DFT results

1. wurtzite AlN co-doped with Ca (25% of cation sites) and Si (25% of cation sites), fully relaxed, single Al24Ca12Si12N48 SQS, single domain: HSE06 (remark: not checked against measurements; functionals disagree widely) piezoelectric constant e33 0.95 C/m²